Compound & Symmetry & System & Theory & Remark & Result \\
\hline
oxygen vacancy near the Al2SiO5/GaN(0001) interface & - & 3.0 Å into the amorphous Al2SiO5 from interface 1, the Ga face, (0001), of GaN against Al2SiO5, at a site bonded to 1 Al + 1 Si & HSE06 & one site in one model; shallow levels aren't counted; includes a wider rearrangement of the stack; a lower structure may be missing & stable charge with the Fermi level at the VBM of GaN 2 e; stable charge with the Fermi level at the CBM of GaN 0.00 e \\
TiN(111)/o-Hf0.5Zr0.5O2/TiN(111) capacitor with 5.6 excess O atoms/nm² & - & O atom (bonded to 2 Hf at 2.05 to 2.30 Å and 2 Zr at 2.10 to 2.46 Å; 2.5 Å from the defect's centre; 4.1 Å into the orthorhombic Hf0.5Zr0.5O2 from the electrode's outer plane that the polarization points away from) at an O vacancy (4.0 Å into the orthorhombic Hf0.5Zr0.5O2 from the electrode's outer plane that the polarization points away from) in a stack & r2SCAN & one small model of the interface; the oxide has a head-to-head domain wall & Bader charge of O (ground state) -1.39 e; gain of electrons on the atom with a core hole (in the bands within about 1 eV of the Fermi level) 0.00 \\
SiHMe3 adsorbed on bare monoclinic HfO2(001) & - & coverage 0.95 per nm², reacted: split into SiC3H9 (on Hf and O) and H (on Hf), 1 Si-H bond opened & ωB97M-V//r²SCAN+rVV10 & not checked against measurements; the surface is metastable, as it has a lower form; other products may be lower & reactive adsorption energy from the gas (negative if exothermic) -2.40 eV \\
aqueous cleavage of the Si-C bond of SiF3-CH=CH2 (a cluster model of a low-k film, as made or after a plasma) by HF & - & 3 further explicit waters, etchant at 1 mol/L, associative path & r²SCAN-D4/SMD//B3LYP-D4 & this method missed its lab check & Gibbs energy of the reactant complex relative to the separated reactants (25 °C) 31.6 kJ/mol; Gibbs energy of the intermediate relative to the separated reactants (adduct, 25 °C) 9.6 kJ/mol; Gibbs energy of the second transition state relative to the separated reactants (Si-C breaks and 2 H transfers, 25 °C) 86.1 kJ/mol; Gibbs energy of the product complex relative to the separated reactants (25 °C) -82.4 kJ/mol \\
Al(CH3CH(CH2)CH3)3 adsorbed on Al-terminated RuAl(100) precovered with 3.7 Cl per nm² & - & 1.61 nm² cell & rev-vdW-DF2 & - & net Bader charge on the adsorbate -0.34 e; work function change on adsorption -0.68 eV; highest harmonic wavenumber of the adsorbate 3042 cm-1 \\
Pt_Ti defect 1.1 Å beneath the Si/Ti-terminated (0001) surface of Ti5Si3 & - & - & BEEF-vdW on rescaled rev-vdW-DF2 geometries & the same calculation in rev-vdW-DF2 missed its lab check on pure metals & substitution energy (Pt taken from solid Pt, Ti returned to solid Ti) 0.06 eV; segregation energy (from the like site 3.8 Å deep, negative if this site is favored) -0.12 eV \\
CH3Cl(ads) → CH3(ads) + Cl(ads) on Al/Cu-terminated θ-CuAl2(101) & - & - & r²SCAN+rVV10//rev-vdW-DF2 & the same calculation in rev-vdW-DF2 missed its lab check & activation barrier from the adsorbed reactant 0.54 eV; energy of the transition state relative to the gas-phase reactant 0.24 eV \\
RuTi & Pm-3m, No. 221 & vacancy-assisted manganese migration, on Ti's site, paired with a vacancy of Ti, rich limits set by the pure elements or spontaneous vacancies, ignoring other compounds & RPBE on r²SCAN geometries & the same calculation in r2SCAN missed its lab check; may not be converged with the cell's size; an upper bound; a lower path may be missing; diffusion in real samples may be far faster & activation energy of diffusion with equilibrium vacancies (Ru-rich) 4.53 eV; activation energy of diffusion with equilibrium vacancies (Ti-rich) 6.01 eV \\
Si(001)-(2×1) with all other surface sites capped by H & - & reaction BH3(g) → BH2* + H* (dissociative adsorption) at the two atoms of one dimer (bare Si and bare Si), 2.36 nm² cell & HSE06-D3(BJ)//r²SCAN+rVV10 with a ωB97M-V cluster correction & r2SCAN+rVV10 missed its lab check on barriers; a higher saddle may lie on the way; the saddle covers only a later part of the step; the saddle covers only part of the step & reverse barrier 0.09 eV \\
hydroxylated anatase TiO2(001), with 4.7 terminal OH per nm² & - & Cl atom (bonded to Si, and to Ti of the surface; one of 2 alike) of intact adsorbed SiCl4, coverage 0.78 per nm² & PBEsol ΔSCF on r²SCAN+rVV10 geometries & not checked against measurements; the real surface's full reconstruction is left out & core-level Cl 2p3/2 binding-energy shift (relative to Cl bonded to Si in gaseous SiCl4) -2.03 eV \\
Ta(110) (clean surface) & - & O atom (bonded to H and C, and to 2 Ta of the surface) of intact adsorbed hexafluoroacetylacetone (enol), coverage 0.81 per nm² & PBEsol ΔSCF on r²SCAN+rVV10 geometries & not checked against measurements & core-level O 1s binding-energy shift (relative to O bonded to H and C in gaseous Hhfac, after adding the adsorbate-free surface's work function) -1.25 eV \\
alpha-quartz SiO2 & P3221 & Hf on Si's site next to interstitial Cu, charge 0, spin 1/2, about C1 symmetry & PBEsol on HSE06 geometries & this charge is never the stable one & net spin on all the Cu atoms 0.43 electrons; net spin on all the Hf atoms 0.16 electrons; net spin on all the O atoms 0.39 electrons; net spin on all the Si atoms 0.02 electrons \\
gaseous Si(iPr)F3 & - & name: trifluoro(isopropyl)silane & binary-encounter-Bethe (BEB) theory on G0W0 levels//ωB97X-D3(BJ) & not checked against measurements & total electron-impact ionization cross section at 12 eV 0.0220 Å²; total electron-impact ionization cross section at 15 eV 0.612 Å²; total electron-impact ionization cross section at 20 eV 3.04 Å²; total electron-impact ionization cross section at 30 eV 7.65 Å²; total electron-impact ionization cross section at 50 eV 12.0 Å²; total electron-impact ionization cross section at 70 eV 13.5 Å² \\
the reaction Ti(N(CH3)2)2Cl2* + Si* → Ti(N(CH3)2)2Cl* + SiCl* on Si/Ti-terminated C54-TiSi2(131) (axes a < b < c) & - & - & rev-vdW-DF2 & the saddle has no imaginary mode on a rigid slab; the barrier may be too low, as DFT didn't follow the whole path & Ti-Cl distance in the transition state (breaking bond) 4.70 Å; Cl-Si distance in the transition state (forming bond) 2.29 Å; net Bader charge on the adsorbate in the transition state -0.63 e; zero-point correction to the forward barrier -0.05 eV \\
alpha-Al2O3 & R-3c, No. 167 & Va_O–Ga_Al pair, charge -1, spin 1/2, about C1 symmetry, nucleus: Al with 5 O at 1.87 to 2.02 Å, 2.59 Å from the atom with the most spin & HSE06 & the isotropic part lacks core polarization & principal ²⁷Al hyperfine value (smallest in size) 586 MHz; principal ²⁷Al hyperfine value (middle in size) 587 MHz; principal ²⁷Al hyperfine value (largest in size) 657 MHz \\
a-SiOₓ, x = 1.75, with a single Mg interstitial & - & charge 0, mean over cells' lowest sites & r2SCAN & not checked against measurements; the glass is a bond-switching model & solution energy (against bulk Mg) 0.78 eV; solution energy (against a free Mg atom) -0.93 eV \\
amorphous In-Ga-O with In:Ga = 1:2 & - & O atom (neighbours Ga at 1.86 Å (which has 4 O), Ga at 1.91 Å (4 O), In at 2.16 Å (5 O)), defect-free, quenched sample 1, 1 eV broadening, energy scale calibrated to ZnO's measured peak & LAK with a full core hole on r²SCAN geometries & not checked against measurements; a learned potential made the glass & peak cross-section of the O K-edge absorption (1st of 3 peaks) 1.37 Mb; peak cross-section of the O K-edge absorption (2nd of 3 peaks) 0.79 Mb; peak cross-section of the O K-edge absorption (3rd of 3 peaks) 0.74 Mb \\
bulk Y2O3 crystal & Ia-3 & etch reaction 1/2 Y2O3(s) + 3 HCl(g) + 2 NH3(g) → YCl3(NH3)2(g) + 1.5 H2O(g) & r²SCAN+rVV10 & - & overall reaction energy per atom removed -1.56 eV \\
the gas-phase reaction LaCp2(iPr) → LaCp2 + iPr & - & - & ωB97M-V//PBE0-D3(BJ) & not checked against measurements & Gibbs energy of reaction at 700 K and 1 bar 96 kJ/mol \\
wurtzite Al0.67Sc0.33N(0001) film sandwiched between two Mo(110) electrodes under short-circuit boundary conditions & - & 8 cation planes thick, ordered alloy with zigzag chains of the rarer cation, bcc Mo strained to fit the film, abrupt single-domain model, with Al in place of the metal of the electrode's first plane at its top interface, polarized toward the top interface & PBEsol on r²SCAN+rVV10 geometries & not checked against measurements; an electrode reconstructed & shift of the top interface's electron barrier from the unmodified interface's -0.08 eV \\
gaseous As(OH)3 & - & name: trihydroxyarsine & G0W0@ωB97X-D3(BJ)//ωB97X-D3(BJ) & - & binding energy of occupied level 7 (counted from the highest, with levels of like energy grouped) 15.0 eV; binding energy of occupied level 8 (counted from the highest, with levels of like energy grouped) 17.5 eV; binding energy of occupied level 9 (counted from the highest, with levels of like energy grouped) 18.0 eV \\
ZnInGaO4 & R3m, No. 160 & Nb_Ga, ordered model, charge +2, no free-carrier scattering, 1e20 defects/cm³, 300 K, relaxation-time approximation & r²SCAN + T-matrix and Boltzmann transport & this method missed its lab check on dopants that give free carriers; the defect's scattering is probably a little low; the real, disordered material conducts heat much less well & phonon mean free path (below which 50% of the heat is carried) 200 nm \\
gaseous HfCl2(OMe)2 & - & name: dichlorodimethoxohafnium & binary-encounter-Bethe (BEB) theory on G0W0 levels//ωB97X-D3(BJ) & not checked against measurements & electron-impact ionization rate coefficient (Maxwellian electrons, kT = 2 eV) 3.6e-16 m³/s; electron-impact ionization rate coefficient (Maxwellian electrons, kT = 3 eV) 3.5e-15 m³/s; electron-impact ionization rate coefficient (Maxwellian electrons, kT = 5 eV) 2.5e-14 m³/s; electron-impact ionization rate coefficient (Maxwellian electrons, kT = 10 eV) 1.4e-13 m³/s \\
Si–N bond cleavage by aqueous H2PO4⁻ in the silicon nitride cluster model Si(OH)F2-NHSiH3 & - & 3 further explicit waters, etchant at 1 mol/L, associative path & PBE0-D3(BJ)/SMD//B3LYP-D4 & this method missed its lab check; ωB97M-V's Si-N barriers are far below those from measured etch rates & Gibbs energy barrier at 25 °C (largest rise from the reactants or any minimum reached first) 20.1 kJ/mol; log10 of the Eyring rate per bond in s⁻¹ (25 °C, 1 mol/L of etchant) 9.3 \\
Ni3Si & Pm-3m, No. 221 & solute In atoms, rich limits set by the pure elements or spontaneous vacancies, ignoring other compounds & optB86b-vdW on r²SCAN geometries & the same calculation in r2SCAN missed its lab check; this route is in doubt & equilibrium activation energy of diffusion by Ni vacancies, from its most stable site (Ni-rich) 3.94 eV; equilibrium activation energy of diffusion by Ni vacancies, from its most stable site (Si-rich) 1.60 eV \\
zinc-blende ZnTe & - & Ar_i & HSE06 & a lower state may be missing; this method missed its lab check & only stable charge 0.00 e \\
amorphous Ga-Zn-O with Ga:Zn = 2:1 & - & Zn atom (bonded to 4 O; 1.76 Å from the defect) at an O vacancy (charge +2; the missing O was bonded to 2 Ga and 1 Zn; nearest metals Zn at 1.8 Å, Ga at 2.1 Å, Ga at 2.6 Å, Zn at 3.0 Å and Ga at 3.3 Å) & r2SCAN & such values missed their lab check; a learned potential made the glass; the sign means little, as η is near 1 & quadrupole coupling C_Q of ⁶⁷Zn 11.9 MHz; field-gradient asymmetry η 0.98 \\
all-amorphous Al2O3-on-InGaZn4O7 stack & - & O atom (bonded to 2 Zn at 1.97 to 2.09 Å and 1 In at 2.18 Å; 3.8 Å from the defect's centre; 6.9 Å into the amorphous InGaZn4O7 from the interface) at N on O's site with added H (charge 0; 6.8 Å into the amorphous InGaZn4O7 from the interface) in a stack & HSE06 & one small model of the interface; includes a wider rearrangement of the stack & intrinsic-atomic-orbital (IAO) charge of O (ground state) -1.23 e \\
rock-salt MgO & - & Hf_Mg, charge +1, spin 1/2, about D4h symmetry, nucleus: Mg with 6 O at 2.08 to 2.14 Å, 3.02 Å from the atom with the most spin, mean of 4 alike & DD-PBE0 on HSE06 geometries & - & quadrupole coupling eQVzz/h of ²⁵Mg 1.18 MHz; net spin on the atom (in its Voronoi cell) 0.010 electrons \\
amorphous Si3N4 with surface densities of 4.3 F per nm² and 4.3 NH per nm² & - & surface Si atom (bonded to 4 N, and to N of the adsorbate; 1.5 Å below the adsorbate-free surface's top heavy atom) beside intact adsorbed HNMe2, coverage 0.86 per nm² & r²SCAN on r²SCAN+rVV10 geometries & one small patch, and a learned potential made the glass; the surface is metastable, as it has a lower form & Bader charge of Si (ground state) 3.05 e; Bader charge of Si (with the core hole, counting its charge) 2.84 e \\
AlN(10-10) fully covered with Al-OH and N-H groups (one OH per top Al, one H per top N) & - & surface Al atom (bonded to 3 N, and to 2 F of the adsorbate; 1.6 Å below the adsorbate-free surface's top heavy atom) beside reacted WF6 (turned into F6OW (with O from the slab, on Al)), coverage 1.08 per nm² & HSE06 ΔSCF on r²SCAN+rVV10 geometries & its lab check passed, but had no case like this; the surface is metastable, as it has a lower form; other products may be lower & core-level Al 2p3/2 binding-energy shift (relative to the substrate's own line) 1.00 eV \\
lone Fe adatom at a square-microfaceted A step on Au(111) & - & - & transition-state theory on RPBE with r²SCAN+rVV10's prefactor & the same calculation in r2SCAN+rVV10 missed its lab check on barriers; the adatom is metastable, as it's lower once it enters or rearranges the surface; only a scale, as the barrier is under 3 kT & rate per path of hopping on the terrace (250 °C) 1.5e+11 s⁻¹; rate per path of hopping on the terrace (400 °C) 2.6e+11 s⁻¹ \\